r2SCAN+rVV10 predicts that VReSe<sub>2</sub>Te<sub>2</sub> (space group #187) has a net magnetic moment μ of 0.3 Bohr magnetons per atom.
PBEsol predicts that Hf4Mn (space group Ibam) (-1% biaxial strain in the (001) plane) has a D(E) averaged from about 0.2 eV below to about 0.2 eV above E<sub>F</sub> of 1.145 states/eV per atom, a spin polarization ratio near the Fermi energy of -6.82 %, a highest spin moment of any atom of 0.451 μB, an E<sub>strain</sub> of 2.054 meV/atom and a direction-averaged in-plane stress σ<sub>ip</sub> (positive for tension) of -1.645 GPa.
PBEsol predicts that Sn4B2TeSe (space group P-6m2) (remark: without LO-TO splitting) has a highest-frequency Γ mode without LO–TO splitting of 351 cm-1.
HSE06 gives Pb<sub>2</sub>Zn<sub>5</sub>S<sub>7</sub> (space group #160) a calculated lowest direct band-gap energy E<sub>dir</sub> of 1.290 eV and a m<sub>h</sub>* (harmonic average over directions) of 2.342 m₀.
PBEsol predicts that Ta<sub>4</sub>CoFe<sub>3</sub> (space group #123) has a transverse sound velocity v<sub>t</sub> of the polycrystalline aggregate of 2.211 km/s and an elastic Debye temperature θ<sub>D</sub> of 308.4 K.
TPSS gives VRe (space group #11) (+4.5% shear strain between [010] and [100]) a D(E) averaged from about 0.2 eV below to about 0.2 eV above E<sub>F</sub> of 0.597 states/eV per atom and a Fermi-surface average of v<sub>F</sub> of 5.205 10⁵ m/s.
HSE12 gives chalcopyrite AgAlSe2 (space group I-42d) a CBM effective mass of 0.17 m₀.
PBEsol gives Rb<sub>2</sub>Sb<sub>2</sub>TeSe<sub>3</sub> (space group #1) (remark: doubtful) an orientationally averaged electronic relative permittivity ε<sub>r</sub>,∞ of 6.846 and a n<sub>avg</sub> (long-wavelength limit, mean over directions) of 2.616.